Formula	System	Method	Remark	Log10 of the forward rate constant in s⁻¹ (200 °C)	Log10 of the forward rate constant in s⁻¹ (300 °C)	Log10 of the forward rate constant in s⁻¹ (400 °C)	Log10 of the backward rate constant in s⁻¹ (300 °C, per site at unit coverages)
HCHO* → CH$_2$* + O* on Mo(110) already carrying 6.2 × 10¹⁴ Br adatoms/cm²	1.12 nm² of surface per periodic cell	harmonic transition-state theory on optB88-vdW//rev-vdW-DF2	the same calculation in rev-vdW-DF2 missed its lab check on clean surfaces' barriers	10.8	11.3	11.7	-5.7